1. GaI4In3Se4 in P1: rVV10 K_0 19 GPa
2. BiO6SbSr in P312: r2SCAN0 theoretical E_g (direct) 4.425 eV